First-principles data

[r²SCAN] CsH2As (C2, No. 5): avg. NN distance at the As site (2 neighbors) = 1.531 Å